Computed values

r²SCAN+rVV10 run on KSiB₃(0001) slab (R3̄m) finished: specific surface energy = 1.04 J/m2
r²SCAN run on ScV3B8 (P6/mmm), (0001) surface finished: specific surface energy = 3.40 J/m2